Calculated properties

## AgBGe (P6₃/mmc)
MACE-MPA-0 (machine-learned potential) results
remark: doubtful: it relaxed to a cell whose proportions differ from the given one's by over 8%
elastic stiffness coefficient c44: 5.37 GPa

## ordered In₀.₂₅Ga₀.₇₅Te (P3m1)
PBE+D3(BJ) results
elastic stiffness coefficient c44: 10.35 GPa
Poisson's ratio (Voigt–Reuss–Hill average): 0.242

## LaRhGa₃ (I4mm)
PET-OMat-S (machine-learned potential) results
elastic stiffness coefficient c44: 28.04 GPa
Poisson's ratio (Voigt–Reuss–Hill average): 0.364
longitudinal acoustic velocity (polycrystalline average): 3.834 km/s
aggregate shear-wave velocity VS: 1.775 km/s
Debye temperature from elastic constants: 218.5 K

## Co₆TaGeSi (P6̄)
MACE-MPA-0 (machine-learned potential) results
elastic stiffness coefficient c44: 50.46 GPa